With Boltzmann transport with scattering in proportion to the density of states (r2SCAN's bands fitted to HSE06's, with spin-orbit coupling), we obtain for Cu2ZnSiTe4 [I-4] (temperature: 600, bands: hse06, doping: 19) a Seebeck coefficient with 10¹⁹ electrons per cm³ at 600 K, with scattering in proportion to the density of states of -245 μV/K and a Seebeck coefficient with 10¹⁹ holes per cm³ at 600 K, with scattering in proportion to the density of states of 273 μV/K. With scattering in proportion to the density of states in r2SCAN with spin-orbit coupling, we obtain for MgIn2S4 [Fd-3m] (temperature: 600, doping: 19) a Seebeck coefficient with 10¹⁹ electrons per cm³ at 600 K, with scattering in proportion to the density of states of -313 μV/K and a Seebeck coefficient with 10¹⁹ holes per cm³ at 600 K, with scattering in proportion to the density of states of 581 μV/K. With Boltzmann transport with scattering in proportion to the density of states (r2SCAN's bands fitted to HSE06's, with spin-orbit coupling), we obtain for CdAlSbSe [R3m] (temperature: 600, bands: hse06, doping: 19) a Seebeck coefficient with 10¹⁹ electrons per cm³ at 600 K, with scattering in proportion to the density of states of -102 μV/K and a Seebeck coefficient with 10¹⁹ holes per cm³ at 600 K, with scattering in proportion to the density of states of 199 μV/K. With Boltzmann transport with scattering in proportion to the density of states (r2SCAN's bands fitted to HSE06's, with spin-orbit coupling), we obtain for SnGa4Sb2Te [I-42m, No. 121] (temperature: 600, bands: hse06, doping: 19) a Seebeck coefficient with 10¹⁹ electrons per cm³ at 600 K, with scattering in proportion to the density of states of -13 μV/K and a Seebeck coefficient with 10¹⁹ holes per cm³ at 600 K, with scattering in proportion to the density of states of 240 μV/K. Calculations on AlSr2BaO4F [I4/mcm, No. 140] (temperature: 600, bands: hse06, doping: 19) with Boltzmann transport with scattering in proportion to the density of states (r2SCAN's bands fitted to HSE06's, with spin-orbit coupling) yield a Seebeck coefficient with 10¹⁹ electrons per cm³ at 600 K, with scattering in proportion to the density of states of -256 μV/K and a Seebeck coefficient with 10¹⁹ holes per cm³ at 600 K, with scattering in proportion to the density of states of 498 μV/K. Calculations on chalcopyrite AlCuTe2 (temperature: 600, bands: hse06, doping: 19) with Boltzmann transport with scattering in proportion to the density of states (r2SCAN's bands fitted to HSE06's, with spin-orbit coupling) yield a Seebeck coefficient with 10¹⁹ electrons per cm³ at 600 K, with scattering in proportion to the density of states of -356 μV/K and a Seebeck coefficient with 10¹⁹ holes per cm³ at 600 K, with scattering in proportion to the density of states of 279 μV/K. Calculations on BiTlSe2 [R-3m, No. 166] (temperature: 600, bands: hse06, doping: 19) with Boltzmann transport with scattering in proportion to the density of states (r2SCAN's bands fitted to HSE06's, with spin-orbit coupling) yield a Seebeck coefficient with 10¹⁹ electrons per cm³ at 600 K, with scattering in proportion to the density of states of -20 μV/K and a Seebeck coefficient with 10¹⁹ holes per cm³ at 600 K, with scattering in proportion to the density of states of -9 μV/K. With Boltzmann transport with scattering in proportion to the density of states (r2SCAN's bands fitted to HSE06's, with spin-orbit coupling), we obtain for chalcostibite CuSbS2 [Pnma, No. 62] (temperature: 600, bands: hse06, doping: 19) a Seebeck coefficient with 10¹⁹ electrons per cm³ at 600 K, with scattering in proportion to the density of states of -454 μV/K and a Seebeck coefficient with 10¹⁹ holes per cm³ at 600 K, with scattering in proportion to the density of states of 490 μV/K.